Ag5 In3 O4 [No. 3] by r²SCAN → mean distance from the Ag site to its 2 nearest neighbours 2.094 Å
Ag7 In1 O4 [No. 12] by PBE → mean distance from the Ag site to its 2 nearest neighbours 2.093 Å
Ag1 Fe1 O3 Sr1 [No. 10] by PBEsol → mean distance from the Ag site to its 2 nearest neighbours 2.046 Å